Calculated properties

* MgCd2SSe2 (space group Imm2, #44), biaxial ε_∥ = -2.4%, (001) plane: LDA (remark: doubtful) minimum optical phonon frequency ω_min at the Γ point (imaginary modes negative) 39.85 cm^-1
* Ge2Ga2Te5 (space group P-3m1, #164): MS2 (remark: doubtful: it includes the strain energy of another functional's geometry) formation energy per atom -0.13 eV atom⁻¹
* ordered Ge0.25Si0.75O2 (space group P312, #149): WC (remark: doubtful: it includes the strain energy of another functional's geometry) formation energy per atom -2.35 eV atom⁻¹
* Ba4PbTi5O15 (space group P4/mmm, #123), -1.5% uniaxial strain parallel to [110]: r2SCAN theoretical E_g^dir 2.309 eV
* InGa2Bi3 (space group P3m1, #156), biaxial ε_∥ = +0.75%, (10-10) plane: PBE cell volume per atom 36.0 Å³ per atom
* cubic potassium trifluorozincate, +1% uniaxial strain parallel to [001]: PET-OMat-S (machine-learned potential) strain energy E_s 0.365 meV atom⁻¹, stress along the uniaxial loading direction (positive for tension) 0.841 GPa
* scandia (Sc2O3) (space group R-3c, #167): PBE (remark: doubtful) hole effective mass (harmonic mean over directions) 1.535 m_0
* PbSi4C7 (space group P-6, #174), +1.5% uniaxial strain parallel to [1-100]: PBE+D3(BJ) average lateral strain -0.349 %